First-principles data

Calculations on a free-standing (101) film of 5 cation layers cut from tetragonal (P42/nmc) HfO2 (indexed on a 3.6 × 3.6 × 5.2 Å cell, in-plane lattice relaxed, with areas as cut, bare) with r²SCAN+rVV10 (remark: not checked against measurements; the film left that phase as it relaxed, and what it became depends on the search) yield a surface excess energy per unit area relative to the parent crystal, averaged over both sides of 1.101 J/m2, an energy difference E − E$_m$ (m: bulk monoclinic P21/c phase) of 434.9 meV per cation and an abs. face-to-face vacuum-level offset of 0.01 eV.
Calculations on gaseous CI (name: iodomethylidyne radical) with ωB97X-D3(BJ) yield a C-I internuclear distance of 2.013 Å.
Calculations on an O atom (bonded to 2 Ti at 2.02 to 2.19 Å and 2 Zr at 2.14 to 2.23 Å; 1.6 Å into the orthorhombic Hf0.5Zr0.5O2 from the electrode's outer plane that the polarization points away from) in a stack of orthorhombic Hf$_{0.5}$Zr$_{0.5}$O$_2$ slab between the (111) surfaces of two TiN electrodes, with a further 5.6 O atoms per square nanometre with LAK ΔSCF on r²SCAN geometries (remark: atoms' shifts narrowly missed their lab check; one small model of the interface; the oxide has a head-to-head domain wall; the shift's zero is unsure by a few tenths of an eV) yield an O 1s core-level shift relative to the mean binding energy in orthorhombic Hf$_{0.5}$Zr$_{0.5}$O$_2$ 3 to 5.5 Å from the metal of -1.19 eV.
Calculations on the gas-phase reaction Hf(MeCp)2(CH3)2 + Si(NH2)4 → Hf(NHSi(NH2)3)(MeCp)2(CH3) + CH4 (second reactant: a molecular model of an amino group; surface modeled: silicon nitride) with ωB97X-D3(BJ) yield a bond distance d(H–N) (reactant 2, reacting bond) of 1.01 Å and a Mayer's bond order for the reacting hydrogen-nitrogen bond in the second-listed reactant of 0.95.
With PBEsol, we obtain for Hf$_{0.5}$Zr$_{0.5}$O$_2$:Ca (Pca2₁, 3.12% cation-site substitution, 1.56% of O sites vacant for charge balance) ((001)-oriented film at 0% epitaxial strain, biaxial, one Zr$_{16}$Hf$_{15}$CaO$_{63}$ special quasirandom structure, uniform switching through the Pbcm phase, oxygen ions passing through the cation planes) (remark: not checked against measurements) a switching barrier E$_b$ of 154.6 meV per formula unit, a relative energy of the reversed state (initial state = 0, dopants not redistributed) of 0.7 meV per formula unit and a ½ΔP on switching, c-axis component of 65.7 μC/cm².
With r²SCAN with semicore states, we obtain for an O atom (bonded to 1 In and 2 Ga at 1.87 to 2.20 Å) in reduced-density amorphous InGaZnO$_4$ (ρ = 5.24 g cm⁻³) (melt-quench model no. 8, without defects) (remark: such values missed their lab check; a learned potential made the glass) a ¹⁷O quadrupolar coupling constant C_Q of 6.37 MHz.
Calculations on a surface O atom (bonded to H and 3 La; 0.4 Å above the adsorbate-free surface's top heavy atom) beside reacted acetic acid (split into C2H3O2 (on La) and H (on O)) on bare hexagonal La2O3(0001) (coverage 0.83 per nm²) with HSE06 ΔSCF on r²SCAN+rVV10 geometries (remark: its lab check passed, but had no case like this; other products may be lower; a little less sure, as it converged slowly) yield an O 1s binding energy (referenced to the vacuum level of the adsorbate-free surface, calibrated to one measured line) of 535.99 eV.
With rev-vdW-DF2, we obtain for CCCC* + C2* formation from open-chain C6* on Mo$_3$Si(110) with Si termination (chain-C6: a chain of bare carbon atoms) (remark: this method missed its lab check) an intrinsic activation energy of the surface step, from the adsorbed reactant of 1.14 eV.
Calculations on the reaction [O]* + Mo(CO)6 → [O]Mo(CO)5* + CO at a full inhibitor layer of CF3COOH (bound by CF3COOH → C2OF3* + O* + ½ H2; 3.4 per nm²), less one molecule per cell, on clean W(110) (slab cell with a surface area of 1.48 nm²) with r²SCAN+rVV10 (remark: not checked against measurements) yield a reaction energy from the separated reactants to the separated products of -0.42 eV.
With rev-vdW-DF2, we obtain for the reaction cyclo[CH2CH2CH2CHCH]* → cyclo[CH2CH2CHCHCH]* + H* on N-terminated ε-TaN(10-11) (remark: this method missed its lab check) an intrinsic activation energy of the surface step, from the adsorbed reactant of 0.65 eV and a saddle-point energy with respect to the gaseous reactant of -1.39 eV.
Calculations on the gas-phase dissociation ZrCl3I → ZrCl2I + Cl with CCSD(T)//ωB97X-D3(BJ) (remark: not checked against measurements) yield a bond dissociation energy D_0 of 4.88 eV.
With RPBE, we obtain for Co diffusion along the Σ5(210)[001] symmetric tilt GB in bcc Nb (remark: the same calculation in r2SCAN missed its lab check) a migration energy of the Co–vacancy pair on Nb sites along [001] of 1.70 eV, a migration energy of the Co–vacancy pair on Nb sites along [1$\bar{2}$0] of 2.08 eV and an activation energy for migration of the Co interstitial or interstitialcy along [001] of 1.16 eV.